crystal & system & theory & remark & quadrupole coupling C_Q of ¹¹⁵In [MHz] & field-gradient asymmetry η \\
\hline
InGaZnO4 (amorphous, low density, 5.53 g/cm³) & In atom (bonded to 5 O; 3.16 Å from the defect) at an O vacancy holding two H (charge +2; as one H on metal and a hydroxyl; the missing O was bonded to 3 In and 1 Ga; nearest metals Ga at 1.9 Å, In at 2.3 Å, In at 2.4 Å, In at 2.6 Å and In at 3.5 Å) & DFT-r2SCAN & such values missed their lab check, which had only other elements; a learned potential made the glass; includes a lasting rearrangement of the glass & 363 & 0.39 \\